an SnS-type monolayer of PbSnTe2 (Sn and Te above, Pb and Te below) (relaxed from a polar start) was studied in r2SCAN+rVV10 (remark: not checked against measurements), where its lattice constant along the armchair axis equals 4.613 Å, its lattice constant along the zigzag axis equals 4.558 Å, its thickness between its outer atomic planes equals 3.15 Å, its polar displacement of the metals along the armchair axis equals 0.149 Å, its in-plane 2D polarization equals 141 pC/m and its electrostatic potential step (vacuum above minus below) equals -0.344 V.
1L SnGeSeTe (SnS-type, top Ge/Se, bottom Sn/Te) (after relaxation of an initially polar structure) was studied in r2SCAN+rVV10 (remark: not checked against measurements; another form is lower than the polar one), where its lattice constant along the armchair axis equals 4.794 Å, its lattice constant along the zigzag axis equals 4.116 Å, its thickness between its outer atomic planes equals 2.71 Å, its polar displacement of the metals along the armchair axis equals 0.508 Å, its in-plane 2D polarization equals 394 pC/m and its electrostatic potential step (vacuum above minus below) equals -0.367 V.